formula & space group & system & functional & result \\
\hline
In$_{3}$AuSr$_{3}$Ge$_{2}$ & P31m, No. 157 & neutral In$_{Ge}$, supercell of 27 atoms & EV93 & density of states within about 0.4 eV of the Fermi level 0.315 states/eV per atom \\
ZnPd$_{14}$Sc & P4/mmm, No. 123 & - & WC & density of states within about 0.4 eV of the Fermi level 1.100 states/eV per atom \\
PdLa$_{2}$Si$_{3}$ & P6/mmm, No. 191 & As$_{Si}$, sublattice concentration 1/12 & PBEsol & density of states within about 0.4 eV of the Fermi level 0.424 states/eV per atom \\
La2Ru3CoGa4 & P-4m2 & - & HSEsol & density of states within about 0.4 eV of the Fermi level 0.419 states/eV per atom \\
Cr$_{4}$MoNb & F$\bar{4}$3m, No. 216 & neutral V$_{Cr}$, supercell of 24 atoms & PBEsol & density of states within about 0.4 eV of the Fermi level 1.179 states/eV per atom \\
MoNbTaP$_{3}$ & Cm, No. 8 & neutral Mo$_{Ta}$, supercell of 36 atoms & HSE06 & density of states within about 0.4 eV of the Fermi level 0.344 states/eV per atom \\
In$_{8}$RhCa$_{2}$ & P4/mmm, No. 123 & - & PBEsol & density of states within about 0.4 eV of the Fermi level 0.412 states/eV per atom \\
CoRhHfSc & F$\bar{4}$3m, No. 216 & Au$_{Rh}$, sublattice concentration 1/8 & v2-sregTM & density of states within about 0.4 eV of the Fermi level 0.571 states/eV per atom; spin polarisation near the Fermi level 19.20 %; net spin moment of the cell 8.801 μB; largest spin moment on one atom 1.294 μB \\
InMoNb$_{14}$ & P4/mmm, No. 123 & vanadium incorporated on the niobium sublattice (site 2 of 5), sublattice concentration 1/28 & PBEsol & density of states within about 0.4 eV of the Fermi level 1.079 states/eV per atom \\
Al$_{4}$AgNi$_{2}$Co & P4/mmm, No. 123 & neutral V$_{Ag}$, supercell of 32 atoms & HSE06 & density of states within about 0.4 eV of the Fermi level 0.218 states/eV per atom; spin polarisation near the Fermi level -11.02 %; largest spin moment on one atom 1.472 μB \\
Hf$_{2}$Ge & P$\bar{6}$2m, No. 189 & neutral H$_{i}$, supercell of 27 atoms & HSE12s & density of states within about 0.4 eV of the Fermi level 0.310 states/eV per atom \\
Pt$_{4}$HfSe$_{10}$ & P$\bar{3}$m1, No. 164 & neutral Se$_{i}$, supercell of 45 atoms & r2SCAN+D3(BJ) & density of states within about 0.4 eV of the Fermi level 0.189 states/eV per atom \\